* Cs2HgF4 (#139), (001)-oriented surface, 14.2 Å slab: r²SCAN-L VBM depth below vacuum 4.9 eV
* B5N4P (I-4), (100) surface, 6.0 Å film: mBEEF VBM depth below vacuum 5.6 eV
* ZnInNO (#29), (100)-oriented surface, 14.7 Å slab: r²SCAN+D3(BJ)-ATM VBM depth below vacuum 5.5 eV
* SrSbO2Cl (#63), (100)-oriented surface, 5.6 Å slab: GGA-PBEsol VBM depth below vacuum 6.3 eV
* AuInTe2 (#4), (100)-oriented surface, 20.5 Å slab: r²SCAN VBM depth below vacuum 5.3 eV
* layered LiRhO2 (#166), (11-20)-oriented surface, 9.1 Å slab: r²SCAN VBM depth below vacuum 4.4 eV
* ScSbSe3 (#11), two-dimensional (2D) nanosheet, layer number N = 1: HSE06+D3 VBM depth below vacuum 5.7 eV
* ZnAlSbTe (R3m), (11-20) surface, 4.3 Å film: LDA VBM depth below vacuum 5.4 eV
* Rb2KTcO4 (#82), (100)-oriented surface, 12.7 Å slab: WC VBM depth below vacuum 2.5 eV
* Mo5Se8Te2, neutral Te vacancy (site 2 of 2) in a sheet, 30-atom cell: r²SCAN (remark: doubtful) VBM depth below vacuum 5.3 eV
* Cu2InAlSe4 (#121), (100)-oriented surface, 11.3 Å slab: HSE12 VBM depth below vacuum 5.4 eV
* In2VO5 (#63), (001)-oriented surface, 10.3 Å slab: MVS VBM depth below vacuum 4.6 eV
* ZnRhF6 (R-3), (10-10) surface, 7.2 Å film: r²SCAN VBM depth below vacuum 8.1 eV
* RhAl3S6 (#148), (11-20)-oriented surface, 9.0 Å slab: GGA-PBEsol VBM depth below vacuum 6.3 eV
* AgZn2GaS4 (I-42m), (100) surface, 13.7 Å film: HSE VBM depth below vacuum 6.8 eV
* TaNO (#12), (001)-oriented surface, 12.8 Å slab: PBE0@PBE VBM depth below vacuum 7.2 eV
* NaNiO2 (P21/c), (110) surface, 11.7 Å film: r²SCAN VBM depth below vacuum 4.2 eV
* CuAl2AsSe2 (#119), (100)-oriented surface, 7.9 Å slab: r²SCAN VBM depth below vacuum 4.4 eV
* Ti2Pt2GaSb (#122), (110)-oriented surface, 10.7 Å slab: LAK VBM depth below vacuum 4.2 eV
* MgTl2SiSe4 (#121), (100)-oriented surface, 7.9 Å slab: HSE VBM depth below vacuum 6.4 eV
* BaLaNO (#29), (010)-oriented surface, 8.6 Å slab: r²SCAN+rVV10 VBM depth below vacuum 1.7 eV
* Sr2AuSb (#225), (110)-oriented surface, 5.5 Å slab: HISS+SOC VBM depth below vacuum 3.3 eV
* BeHgS2 (#160), (11-20)-oriented surface, 9.3 Å slab: LDA+SOC VBM depth below vacuum 5.9 eV
* CsAsF4 (#5), (100)-oriented surface, 7.6 Å slab: r²SCAN VBM depth below vacuum 7.1 eV